DFT results

Within WC, Ti6MoWCo4 in I4/mmm is found to have a D(E) averaged from about 0.4 eV below to about 0.4 eV above EF of 0.948 states/eV per atom.
Within HSE06, HfPdSi in P-6m2 is found to have a D(E) averaged from about 0.4 eV below to about 0.4 eV above EF of 0.325 states/eV per atom and a highest phonon frequency at q = 0 for the cell used in the calculation of 350.2 cm-1.
Within optPBE-vdW, TaV2Ru3Co3Pt3 in P-1 is found to have a D(E) averaged from about 0.4 eV below to about 0.4 eV above EF of 0.890 states/eV per atom.
Within HSE06, Pd9Al2Cd in P-3m1 is found to have a D(E) averaged from about 0.4 eV below to about 0.4 eV above EF of 0.610 states/eV per atom.